At the PBEsol level, the (11-20) surface of wurtzite GaAs (space group P63mc) (8.0 Å film) shows a mean nearest-neighbour (NN) spacing of 2.437 Å, a geometric slab thickness excluding atomic radii of 6.465 Å and a minimum nearest-neighbour distance of 2.419 Å.